First-principles data

Within r2SCAN, the (010) surface plane of Mo3NbW2 (Cmm2) (9.0-Å-thick slab) is found to have a density of states within about 0.2 eV of the Fermi level of 0.782 states/eV per atom.